Q: What does PBEsol give for an interstitial H atom at the coincidence interface formed by the RuAl(110) and Ti(0001) surfaces (area per solute 1.26 nm², surface cell ratio 10:18, relative rotation 5.3°, residual Ti strain -2.2% / -4.2%) (remark: the same calculation in r2SCAN missed its lab check; an idealized interface, with no sites tried inside the Ti; the conductor would break within itself first)?
A: The Rice-Wang ΔW_sep per solute, solute retained on the cleaved RuAl surface (< 0 embrittling) is -0.30 eV.

Q: What does r2SCAN + Landauer transport give for interstitial N at the Σ3 (111)[1-10] symmetric tilt grain boundary in CsCl-type NiAl (3.52 solute atoms per nm²) (remark: this method missed its lab check on pure metals' clean boundaries; may not be converged)?
A: The excess specific resistance relative to the clean boundary is 0.139 fΩ m², the area-specific resistance is 0.839 fΩ m², the mean probability of electron backscattering at the interface is 47.5 % and the areal Landauer conductance is 0.5665 ×10¹⁵ S/m².

Q: What does rev-vdW-DF2 give for the reaction Al(N(CH3)2)(CH3)* → Al(N(CH3)2)* + CH3* on W(110) (remark: this method missed its lab check)?
A: The activation energy from the adsorbed reactant is 0.58 eV.

Task: estimate the harmonic transition-state theory on optB88-vdW//rev-vdW-DF2 result for the reaction Co(iPr-amd)* + O* → Co(CH3CH(CH2)NC(CH3)NCH(CH3)CH3)* + OH* on Co(0001) (iPr-amd: N,N'-diisopropylacetamidinate) (remark: the same calculation in rev-vdW-DF2 missed its lab check on barriers).
Answer: base-10 logarithm of the per-site forward rate constant in s⁻¹ at 200 °C and unit coverages -3.3, base-10 logarithm of the per-site forward rate constant in s⁻¹ at 300 °C and unit coverages -0.5, base-10 logarithm of the per-site forward rate constant in s⁻¹ at 400 °C and unit coverages 1.4 and log10 of the site-normalized backward rate constant in s⁻¹ at unit coverages, 300 °C 2.3

Task: estimate the HSE06 on r2SCAN geometries result for a Ga atom (bonded to 5 O; 3.90 Å from the defect) at an O vacancy holding one H (charge -1; as H on metal; the missing O was bonded to 1 In and 2 Ga; nearest metals Ga at 1.7 Å, Ga at 1.9 Å, In at 2.0 Å, In at 3.2 Å and Ga at 3.2 Å) in indium gallium oxide (amorphous, 3 In per 1 Ga) (remark: such values missed their lab check; a learned potential made the glass; it may ionize in a larger cell; metals trap two of the electrons, and in HSE06 such forms are almost never as stable as charge +1).
Answer: ⁷¹Ga QCC (C_Q) 9.4 MHz

Task: estimate the HSE06 result for the point defect In_{Hf} in monoclinic hafnia (charge +1, spin 1, about C1 symmetry, nucleus: O with 2 Hf at 2.07 to 2.10 Å, 1 O at 2.32 Å and 1 In at 2.50 Å, 2.98 Å from the atom with the most spin) (remark: a lower, rearranged state exists).
Answer: isotropic hyperfine interaction with the oxygen-17 nucleus -24.6 MHz, anisotropic ¹⁷O hyperfine coupling constant b (A∥ = a + 2b) -47.6 MHz, quadrupolar coupling constant χ of oxygen-17 -11.3 MHz, η 0.31, spin density integrated over the atom's Voronoi cell 0.611 electrons and spin-up minus spin-down s occupation in the atom's PAW sphere 0.010 electrons

Task: estimate the r2SCAN with a full core hole result for an O atom (neighbours Ga at 1.87 Å (which has 4 O), Ga at 1.91 Å (3 O), In at 2.12 Å (5 O); 3.0 Å from the defect) at an O vacancy (charge 0; the missing O was bonded to 1 In, 1 Ga and 1 Zn; nearest metals Ga at 1.5 Å, Zn at 1.7 Å, In at 2.1 Å, Ga at 2.8 Å and Ga at 3.3 Å) in low-density amorphous InGaZnO4 (5.53 g/cm³) (1 eV broadening applied, energy calibrant: measured ZnO peak) (remark: not checked against measurements; a learned potential made the glass).
Answer: absolute height of the 1st of 3 peaks in the oxygen K-edge absorption spectrum 1.22 Mb, σ_abs at O K-edge peak 2 of 3 0.38 Mb and oxygen K-edge X-ray absorption cross section at peak 3 of 3 0.41 Mb

Q: What does transition-state theory on RPBE with PBEsol's prefactor give for a single Ru adatom on two layers of pseudomorphic Rh on Ru(0001) (remark: not checked against measurements; functionals disagree on its spin; the added element's arrangement is assumed)?
A: The k_hop per path along the easiest direction (T = 25 °C) is 1.7e+07 s⁻¹, the k_hop per path along the easiest direction (T = 100 °C) is 2.1e+08 s⁻¹, the k_hop per path along the easiest direction (T = 250 °C) is 3.5e+09 s⁻¹ and the k_hop per path along the easiest direction (T = 400 °C) is 1.7e+10 s⁻¹.

Q: What does PBE0-D3(BJ)//ωB97X-D3(BJ) give for the gas-phase dissociative ionization e⁻ + Mo(iPrCp)H → MoH + iPrCp⁺ (rearranged) + 2 e⁻ (remark: not checked against measurements; a ground state's spin is unsure)?
A: The 0 K thermochemical threshold energy is 9.93 eV.

Task: estimate the r²SCAN result for H_i defect in amorphous In-Ga oxide, cation ratio In:Ga = 1:1 (in charge state -1, bonded as H–O(Ga)(In)2 with O–Ga 1.94 Å and O–In 2.28, 2.40 Å, next O 1.64 Å from H) (remark: a learned potential made the glass; this method's wavenumbers just missed their lab check).
Answer: calculated harmonic O-H stretch frequency 2953 cm-1, O–H bond distance 1.004 Å and H Bader charge 0.61 e

Q: What does r2SCAN+rVV10 give for the reaction MoO2Cl2 → MoO2Cl2* (in which the surface's O-Si bond parts) at a full inhibitor layer of aniline (bound by aniline → C6H6N* + H*; 1.4 per nm²), less one molecule per cell, on dried amorphous SiO2, with strained, exposed Si and 1.4 free OH per nm² (1.45 nm² cell) (remark: not checked against measurements; an unconfirmed saddle; one patch of a glass that a learned potential made; the slab has a lower form)?
A: The transition-state level, with the zero of energy at the separated reactants is -0.49 eV and the ETS − EIS, with the adsorbed state as initial state (IS) is 0.36 eV.

Task: estimate the PBEsol + Landauer transport result for the fcc Rh(111) / 4 atomic planes of CsCl-type RuAl(110) / fcc Rh(111) junction (bottom/middle/top, coincidence cell of 10:5:10 surface cells, strained by ≤ 3.2%, parallel close-packed rows, top and bottom leads aligned) (remark: the same calculation in r2SCAN missed its lab check on sharp joins of pure metals; an idealized interface).
Answer: area-specific resistance 1.69 fΩ m², mean probability of electron backscattering at the interface 78.7 % and areal Landauer conductance 0.4662 ×10¹⁵ S/m²

Q: What does scalar-relativistic LDA give for a pair of neutral Ar and Pt atoms in vacuum (pair energy minus the sum of the isolated-atom energies, lowest state found) (remark: not checked against measurements)?
A: The interatomic potential energy U(r) at r = 0.7 Å is 629.4 eV, the interatomic potential energy U(r) at r = 0.8 Å is 373.9 eV and the interatomic potential energy U(r) at r = 0.9 Å is 224.9 eV.

Q: What does rev-vdW-DF2 give for the elementary step star-C4(ads) → CCC(ads) + C(ads) on Ir(211) (star-C4: three bare carbon atoms around a fourth)?
A: The TS bond distance of the cleaving C–C bond is 2.06 Å, the magnitude of the TS imaginary frequency with the slab atoms held fixed is 303 cm-1, the q_Bader(ads) at the TS is -1.13 e and the E_ZPE(TS) − E_ZPE(IS) is -0.10 eV.

Q: What does rev-vdW-DF2 give for surface-bound CH3 on the mixed Co/Si-terminated (110) plane of CoSi2 (in-plane cell area 1.21 nm²)?
A: The φ (coverage 11.5 nm⁻²) is 3.84 eV and the Bader net charge per adsorbed species (mean) at 11.5/nm² is -0.59 e.

Task: estimate the ωB97X-D3(BJ) result for gaseous NO2 (name: nitrogen dioxide).
Answer: harmonic wavenumber of normal mode 1 of 3 in order of increasing frequency 778 cm-1, harmonic wavenumber of normal mode 2 of 3 in order of increasing frequency 1448 cm-1 and harmonic wavenumber of normal mode 3 of 3 in order of increasing frequency 1763 cm-1

Q: What does r²SCAN give for an O atom (bonded to 1 Ga and 3 Zn at 1.85 to 2.06 Å) in gallium zinc oxide (amorphous, 1 Ga per 2 Zn) (quenched sample no. 2, free of defects) (remark: such values missed their lab check; a learned potential made the glass)?
A: The ¹⁷O quadrupolar coupling constant C_Q is -3.74 MHz and the quadrupole asymmetry parameter η is 0.85.

Q: What does LAK on r2SCAN geometries give for an In atom (bonded to 4 O; to 5 O without the defect; 2.49 Å from the defect) at an O vacancy (charge +2; the missing O was bonded to 4 In; nearest metals In at 2.1 Å, In at 2.4 Å, In at 2.5 Å, In at 2.6 Å and Zn at 3.7 Å) in amorphous phase of In-Ga-Zn-O with 5:1:3 cation stoichiometry (remark: such values missed their lab check, which had only other elements; a learned potential made the glass)?
A: The ¹¹⁵In C_Q is 305 MHz.

Task: estimate the LDA result for P21/c ZrO2 with 6.25% of the cations replaced by La, charge-balanced by O vacancies at 1.56% site concentration (film constrained in plane to the (001) net of the polar phase, biaxially strained by 0%, own lowest-energy orientation, alloy modeled by one Zr30La2O63 SQS) (remark: not checked against measurements).
Answer: average clamped static dielectric constant 20.1, out-of-plane static permittivity at fixed strain, long axis along the film normal and twofold axis in plane 16.9, tr(ε∞)/3 5.30, minimum principal static dielectric constant (clamped, constant strain) 16.7, middle principal static relative permittivity at fixed strain 21.2 and maximum principal static dielectric constant, strain-clamped 22.3

Task: estimate the ωB97M-V/SMD//B3LYP-D4 result for the third transition state in the aqueous cleavage of the Sb-O bond of Sb(OH)2-OSb(OH)2 (a cluster model of the native oxide of a III-V compound of Sb) by F⁻ (3 further explicit waters, etchant at 1 mol/L, associative path; at this point: H transfer).
Answer: Sb(central)–O(leaving) Wiberg index 0.19, q_IAO(central Sb) 1.57 e and IAO charge q(O) of the leaving atom -0.88 e

Task: estimate the ωB97M-V without VV10//ωB97X-D3(BJ) result for gaseous Ti(SiMe3)Cl3 (name: trichloro(trimethylsilyl)titanium) (remark: not checked against measurements).
Answer: isotropic static electronic polarizability 21.6 Å3

Q: What does r2SCAN+rVV10 give for a surface N atom (bonded to H and Si, and to Hf of the adsorbate; level with the adsorbate-free surface's top heavy atom) beside the adsorbed product of the step N-H* + Hf(NEtMe)4 → N-Hf(NEtMe)3* + HNEtMe on Si(100)-(2×1), with one NH2 and one H on each dimer, and every NH2 on the same side of the row (coverage 0.85 per nm²) (remark: the product may have lower forms)?
A: The nitrogen–hydrogen bond length is 1.02 Å, the nitrogen–silicon bond length is 1.72 Å and the distance from surface N to the bonded Hf atom of the adsorbate is 2.12 Å.

Task: estimate the detailed balance with unit sticking on r2SCAN+rVV10//rev-vdW-DF2 result for HI adsorbed on the Ni(111) surface (remark: the same calculation in rev-vdW-DF2 missed its lab check on binding energies; some starts fell apart, so it may be short-lived).
Answer: log10(kd/s⁻¹) for desorption at 200 °C 8.1, log10(kd/s⁻¹) for desorption at 300 °C 9.2 and log10(kd/s⁻¹) for desorption at 400 °C 10.0

Q: What does a collision-limit estimate on PBE0-D3(BJ) give for the gas-phase reaction [GaH2(OH)]2 → 2 GaH2(OH) (remark: not checked against measurements)?
A: The log10 of the upper-bound first-order rate constant (s⁻¹) in the high-pressure limit at 200 °C is -0.2, the log10 of the upper-bound first-order rate constant (s⁻¹) in the high-pressure limit at 300 °C is 3.1 and the log10 of the upper-bound first-order rate constant (s⁻¹) in the high-pressure limit at 400 °C is 5.4.